{"formula": "La6RhBi2", "sg": "P-62m", "xc": "r²SCAN+rVV10", "bare plasma frequency ω_pl [eV]": 1.62, "√⟨v_F²⟩ [×10⁵ m/s]": 1.96, "product of electrical resistivity ρ and carrier mean free path λ [×10⁻¹⁶ Ω m²]": 40.3, "ω_p,min [eV]": 1.48, "maximum plasma energy ħω_p [eV]": 1.88, "ρλ product along the best axis [×10⁻¹⁶ Ω m²]": 30.7}
{"formula": "orthorhombic lutetium cobalt germanide (LuCoGe₂)", "sg": "Cmcm", "xc": "r2SCAN", "bare plasma frequency ω_pl [eV]": 4.80, "√⟨v_F²⟩ [×10⁵ m/s]": 6.10, "product of electrical resistivity ρ and carrier mean free path λ [×10⁻¹⁶ Ω m²]": 13.4, "ω_p,min [eV]": 2.68, "maximum plasma energy ħω_p [eV]": 5.97, "ρλ product along the best axis [×10⁻¹⁶ Ω m²]": 8.95}